Computed values

the reaction Rh(acac)3* → Rh(acac)2* + acac* on Rh(111) precovered with 11.4 Al per nm² (1.57 nm² cell, acac: acetylacetonate) was studied in optB88-vdW//rev-vdW-DF2 (remark: the same calculation in rev-vdW-DF2 missed its lab check on clean surfaces' barriers; the layer has a lower arrangement that the search missed; the barrier may be far too high, as the path may not begin at the reactant's lowest pose; the search may have missed a lower arrangement of the layer; the path may rise further; only an estimate, as no saddle converged; further bonds break past the saddle), where its transition-state level on the energy profile, with the gas-phase reactant as zero equals -0.64 eV. Within r²SCAN+rVV10//rev-vdW-DF2, the reaction MoH2Cp2* → MoHCp2* + H* on Mo(110) precovered with 11.4 O per nm² (1.75 nm² cell) (remark: the same calculation in rev-vdW-DF2 missed its lab check on clean surfaces' barriers; the layer has a lower arrangement that the search missed; the barrier may be far too high, as the path may not begin at the reactant's lowest pose; the layer rearranges into a higher form than its reference, and a lower one may exist; only an estimate, as no saddle converged) is found to have a transition-state level on the energy profile, with the gas-phase reactant as zero of -1.90 eV and a coverage-induced shift of the transition-state energy from its clean-surface value, both relative to the gas phase of 2.98 eV. Within rev-vdW-DF2, Ru(CO)<sub>5</sub>* dissociation into Ru(CO)<sub>4</sub>* and CO* on H-precovered Ru(0001) (7.5 H/nm²) (lateral cell area: 1.59 nm²) (remark: this method missed its lab check on clean surfaces' barriers) is found to have a transition-state level on the energy profile, with the gas-phase reactant as zero of -4.15 eV and a coverage-induced shift of the transition-state energy from its clean-surface value, both relative to the gas phase of 0.36 eV. Within RPBE//rev-vdW-DF2, the decomposition of surface-bound Ir(CH<sub>2</sub>CHCH<sub>2</sub>)<sub>3</sub> to surface-bound Ir(CH<sub>2</sub>CHCH<sub>2</sub>)<sub>2</sub>(CH<sub>2</sub>CHCH) and H on Ir(111) with 1.9 coadsorbed CH<sub>2</sub>CHCH<sub>2</sub> per nm² (lateral cell area: 1.61 nm²) (remark: any barrier to entering the layer is left out) is found to have a transition-state level on the energy profile, with the gas-phase reactant as zero of 1.39 eV.